- AuCu3Sn4 [P-3m1], neutral Cu-on-Au antisite, 48-atom cell, from the pure elements: DFT (PBEsol) E_f 0.44 eV
- ZnAl2Se4 [P-42m], Cu substituting for Zn, 1 in 8: DFT (r2SCAN) total spin magnetic moment of the cell 1 μ_B, largest local spin magnetic moment μ_spin 0.278 μ_B
- Ca2AgIn [Fm-3m], (110) surface, 7.9 Å film: MACE-MPA-0 (machine-learned potential) γ_surf 0.54 J/m²
- TaV3Mo4 [No. 47], W-for-vanadium substitution (site 1 of 2), 1-in-12 replacement: DFT-LDA (remark: doubtful: it includes the strain energy of another functional's geometry) substitution energy E_sub -0.02 eV
- Cs2K2CdP2 [No. 166], neutral Cs-on-K antisite defect, relative to the pure elements, supercell of 49 atoms: hybrid DFT (HSE06) E_f 0.07 eV
- Mg2RhAl3 [No. 166], Co-for-Rh substitution, 1-in-4 replacement: DFT (PBEsol) mean density of states in a window of roughly ±0.4 eV centred on E_F 0.382 states/eV per atom
- In6Ga4Al2GeSb11 [No. 42]: DFT (r2SCAN) a-axis lattice constant 8.844 Å, cell parameter along the b axis 8.915 Å, unit cell dimension c 38.30 Å
- HfNbTi3C5 [No. 107]: DFT (r2SCAN) mean atomic volume 10.9 Å^3/atom